Computed values

formula, method, remark, result, experiment
FeNi3 (111) (Pm-3m)/Cu (111) (Fm-3m) stack, r2SCAN+rVV10, -, work of separation (WoS) 4.20 J m-2; shortest nearest-neighbour distance across the interface 2.50 angstrom; interfacial contact potential 0.15 eV, -
Pt3Si (10-1) (C2/m)/Gd3BiO3 (100) (C2/m) stack, r2SCAN+rVV10, this method failed a lab check: work of separation, work of separation (WoS) 1.92 J m-2, -
W (110) deposited on Ti-ended Ti2SnC (0001), r2SCAN+rVV10, -, interfacial cleavage energy 5.08 J m-2; work of adhesion Wad (at most 2γ_metal) 5.08 J m-2; contact angle (CA) 73 °; vertical distance across the interface 2.39 angstrom, -
P63mc CdSe(10-10) on P-3m1 Ge2Sb2Te5(0001), r2SCAN+rVV10, -, work of separation (WoS) 0.32 J m-2; shortest nearest-neighbour distance across the interface 3.20 angstrom; interface dipole potential step ΔV 0.63 eV, -
Fm-3m DyH2(111) on I4/mcm Fe2B(101), r2SCAN+rVV10, -, work of separation (WoS) 2.62 J m-2; shortest nearest-neighbour distance across the interface 1.71 angstrom; interfacial contact potential -1.33 eV, -
Pb(001) on SiC(110) (zinc blende structure), r2SCAN+rVV10, this method failed its lab check, interfacial cleavage energy 1.35 J m-2; work of adhesion Wad (at most 2γ_metal) 0.93 J m-2; contact angle (CA) 0 °, "Pb on SiC: work of adhesion 0.025 J/m² (ceramic, 603 K, liquid metal, reaction-bonded SiC, sessile drop contact angle)"
Ta4N5 (100) (I4/m)/Ag2GeS3 (100) (Cmc21) stack, r2SCAN+rVV10, this method failed a lab check: work of separation, work of separation (WoS) 1.82 J m-2, -
HfSe2 (0001) (P-3m1)/YPtSb (110) (F-43m) stack, r2SCAN+rVV10, -, work of separation (WoS) 0.71 J m-2; shortest nearest-neighbour distance across the interface 2.71 angstrom; interface dipole potential step ΔV 1.23 eV, -